According to HSE06, V_O near the m-HfO₂(001)/a-SiO₂ interface (in monoclinic HfO₂, 1.5 Å from interface 1, at a 3-Hf coordinated site) (remark: one site in one model; shallow levels aren't counted) has a stable charge with the Fermi level at the VBM of monoclinic HfO2 of 2 e and a stable charge with the Fermi level at the CBM of monoclinic HfO2 of -1 e.